{"formula": "C2 Hf2 N1 Ta1", "sg": "I4mm, #107", "xc": "r²SCAN", "formation energy from the elements [eV/atom]": -1.28}
{"formula": "Ni3 Sn1", "sg": "I4/mmm, #139", "xc": "RPA@r2SCAN", "formation energy from the elements [eV/atom]": -0.18, "experimental value": "Ni3 Sn1 (LT, P63/mmc): formation enthalpy = -93.8 kJ/mol (298 K)"}
{"formula": "CdZnSSe", "sg": "P63mc", "xc": "r²SCAN", "formation energy from the elements [eV/atom]": -0.84}
{"formula": "Al1 Au1 Pt2", "sg": "P4/mmm, #123", "xc": "PBEsol", "formation energy from the elements [eV/atom]": -0.59}
{"formula": "Pt3 Rb2 Se4", "sg": "Fmmm, #69", "xc": "HSE06", "formation energy from the elements [eV/atom]": -0.87}
{"formula": "B1 C1 Co2 In2 Ni4", "sg": "I4/mmm, #139", "xc": "optB88-vdW", "remark": "doubtful: it includes the strain energy of another functional's geometry", "formation energy from the elements [eV/atom]": -0.07}
{"formula": "Hg3 Se4 Zn1", "sg": "R3m, #160", "xc": "MACE-MPA-0 (machine-learned potential)", "formation energy from the elements [eV/atom]": -0.32}
{"formula": "Co1 Ga2 Y1", "sg": "Cmcm, #63", "xc": "PBEsol", "formation energy from the elements [eV/atom]": -0.58}
{"formula": "Ba3NBi", "sg": "P63/mmc", "xc": "r2SCAN+SOC", "formation energy from the elements [eV/atom]": -1.03}
{"formula": "ZrPt8", "sg": "I4/mmm", "xc": "r²SCAN", "formation energy from the elements [eV/atom]": -0.55}
{"formula": "Pb3 S4 Sn1", "sg": "P4/mmm, #123", "xc": "optB88-vdW", "remark": "doubtful: it includes the strain energy of another functional's geometry", "formation energy from the elements [eV/atom]": -0.70}
{"formula": "Al1 Hg1 I1 S1", "sg": "P3m1, #156", "xc": "rVV10", "formation energy from the elements [eV/atom]": -0.76}
{"formula": "Cr5 Ga2 Hf1", "sg": "P-4m2, #115", "xc": "vdW-DF-cx", "remark": "doubtful: it includes the strain energy of another functional's geometry", "formation energy from the elements [eV/atom]": 0.02}
{"formula": "Ga2 H2 S1 Te1", "sg": "P1, #1", "xc": "PET-OMat-S+D3(BJ) (machine-learned potential)", "formation energy from the elements [eV/atom]": -0.33}
{"formula": "Ta5C2Ge2Sn", "sg": "R3m", "xc": "LDA", "remark": "doubtful: it includes the strain energy of another functional's geometry", "formation energy from the elements [eV/atom]": 0.30}
{"formula": "Al1 Ga1 In1 N3", "sg": "Cm, #8", "xc": "LDA", "formation energy from the elements [eV/atom]": -0.87}
{"formula": "Ni2 Pd1 Ru1", "sg": "P4/mmm, #123", "xc": "r2SCAN-L", "remark": "doubtful: a missing or small moment may come from starting with too little spin, or none", "formation energy from the elements [eV/atom]": 0.22}
{"formula": "Hf1 Mg1 Pd2", "sg": "P4/mmm, #123", "xc": "HSE06", "formation energy from the elements [eV/atom]": -0.82}
{"formula": "TaSi4C4Sn", "sg": "P3m1", "xc": "PET-OMat-S (machine-learned potential)", "formation energy from the elements [eV/atom]": 0.15}
{"formula": "Au1 Ge3 Sr1", "sg": "I4mm, #107", "xc": "PET-OMAD-S (machine-learned potential)", "formation energy from the elements [eV/atom]": -0.47}
{"formula": "Sc2GaN3", "sg": "C2/m", "xc": "r²SCAN", "formation energy from the elements [eV/atom]": -1.48}
{"formula": "YPd4CuGa2", "sg": "P4/mmm", "xc": "MS0", "remark": "doubtful: it includes the strain energy of another functional's geometry", "formation energy from the elements [eV/atom]": -0.63}
{"formula": "Cd1 Mg1 S3 Sn1", "sg": "P3m1, #156", "xc": "HSE06", "formation energy from the elements [eV/atom]": -0.82}
{"formula": "Mg2PbSiP4", "sg": "I-4", "xc": "r²SCAN", "formation energy from the elements [eV/atom]": -0.37}